DFT results

[r2SCAN + T-matrix and Boltzmann transport] β-Si3N4 [P6_3/m], substitutional Hf impurity at the Si site (Hf_Si), charge state -2, free-carrier scattering neglected, defect concentration 1 × 10²⁰ cm⁻³, directionally averaged (remark: this method missed its lab check on dopants that give free carriers; the defect's scattering is probably a little low; this method makes the pure crystal's conductivity far too high): extra thermal resistivity at room temperature = 16 m K/kW